NbSBr (space group Imm2, No. 44)
functional: DD-r²SCANH with spin-orbit coupling
calculated bandgap: 0.94 eV

Ti2EuLiO6 (space group R3, No. 146)
functional: DFT (r2SCAN)
calculated bandgap: 0.54 eV

3R-moly disulfide
functional: hybrid DFT (HSE06)
calculated bandgap: 1.42 eV

YTeI (space group Pmmn)
functional: hybrid DFT (HSE06)
calculated bandgap: 2.04 eV

Cl4O3 (space group P-1, No. 2)
functional: DFT (r2SCAN)
calculated bandgap: 1.77 eV

lithium orthothiosilicate (space group I-42m, No. 121)
functional: r²SCANh
calculated bandgap: 4.88 eV

MnFe4S7 (space group C2)
functional: DFT (r2SCAN)
calculated bandgap: 0.64 eV

Cu2Lu3Li7As6 (space group P31m, No. 157)
functional: hybrid DFT (HSE06)
calculated bandgap: 0.51 eV

Co8H3 (space group Pbam)
functional: DFT (r2SCAN)
calculated bandgap: 0.00 eV

InBa2AgTe4 (space group I-42m, No. 121)
functional: DFT (r2SCAN)
calculated bandgap: 1.38 eV

TaAcO4 (space group I4_1/a, No. 88)
functional: hybrid DFT (HSE06)
calculated bandgap: 6.57 eV

elpasolite cesium sodium gadolinium chloride
functional: hybrid DFT (HSE06)
calculated bandgap: 6.32 eV

Ni8Cs9O17 (space group C2/m, No. 12)
functional: DFT (r2SCAN)
calculated bandgap: 0.29 eV

MgNa2Si (space group P6_3/mmc, No. 194)
functional: DFT (PBE)
calculated bandgap: 0.07 eV

mercury monoxide (space group P6_3/mmc, No. 194)
functional: hybrid DFT (HSE06)
calculated bandgap: 0.00 eV
observed: HgO (montroydite, Pnma): band gap = 1.9 eV

thallium fluorosilicate (space group Fm-3m, No. 225)
functional: hybrid DFT (HSE06)
calculated bandgap: 6.12 eV